Simulation summary

HfNi4B4 in P42/nmc, no spin by DFT-r2SCAN -> density ρ 9.05 g/cm³, cohesive energy 5.95 eV per atom, DOS at E<sub>F</sub> 0.44 per eV per atom